DFT results

Compound & Space group & System & Theory & Remark & Result & experiment \\
\hline
TlLiZnS$_{2}$ & I-4m2, tetragonal & - & DFT (LDA) & - & calculated energy band gap 1.69 eV & - \\
Ca$_{2}$In & Pnma, orthorhombic & - & DFT-r2SCAN & - & E$_{f}$ -0.47 eV/atom & - \\
NiCo$_{6}$Pt & P-6m2, hexagonal & - & r2SCAN+rVV10 & - & electronic DOS in a window of about ±0.2 eV centered on the Fermi energy 0.552 states/eV per atom; spin polarization near the Fermi level -53.25 %; maximum local spin moment 1.972 μB; local orbital moment on the most magnetic species 0.053 μB & - \\
Pt$_{2}$Cu$_{2}$Al & R-3m, rhombohedral & - & PET-OMat-S (machine-learned potential) & - & V/N 14.1 Å³ per atom & - \\
Zr$_{2}$GeSbTe$_{2}$ & P-4m2, tetragonal & - & HSE06+D3(BJ) & - & calculated energy band gap 0.00 eV & - \\
FeGa2S4 & P-3m1 & spins alternating (10-10) planes & r2SCAN+rVV10 & - & net magnetic moment μ 0.00 μ_B/atom & - \\
β-WB & - & under uniaxial strain of +1.6% in the [010] direction & DFT-r2SCAN & - & unit-cell parameter a 3.145 angstrom; lattice parameter b 8.585 angstrom; c lattice constant 3.081 angstrom; density 15.54 g/cm³; average nearest-neighbor distance 2.088 angstrom; shortest W nearest-neighbour distance 2.316 angstrom & WB (oC8, Cmcm): a = 3.19 Å (on the paper's own axes); unstrained WB (β, Cmcm): density = 16 g/cm³ \\
Cd3Sn2SeTe4 & Imm2 & - & PET-MAD-S 1.6 (machine-learned potential) & without LO-TO splitting & highest Γ-point phonon frequency 133 cm-1 & - \\